Simulation summary

When P in bcc Mo (at the Σ13 (510)[001] STGB) (interstitial occupancy, solute areal density of 1.32×10¹⁴ cm⁻²) is calculated with r2SCAN + Landauer transport (remark: this method missed its lab check on pure metals' clean boundaries; the functionals differ widely on the added resistance; may not be converged), the impurity-induced excess boundary resistance (resistance × area) is 0.027 fΩ m², the area-specific resistance is 0.615 fΩ m², the average electron reflection coefficient is 43.1 % and the conductance per area from the Landauer formula is 0.7013 ×10¹⁵ S/m². When Al at the Σ = 9 (114)[1-10] symmetric tilt grain boundary in fcc Cu (occupying Cu lattice sites, 3.69 solutes per nm²) is calculated with r2SCAN + Landauer transport (remark: this method missed its lab check on pure metals' clean boundaries; a lower structure may exist; may not be converged), the impurity-induced excess boundary resistance (resistance × area) is 0.074 fΩ m², the area-specific resistance is 0.192 fΩ m², the average electron reflection coefficient is 17.8 % and the conductance per area from the Landauer formula is 0.9307 ×10¹⁵ S/m².